When BeCl3Rb (#36) is calculated with hybrid DFT (HSE06), the computed electronic band gap is 6.61 eV.
We ran r²SCAN-L on Fe2MoPt3 (#123) and found that its computed electronic band gap is 0.00 eV.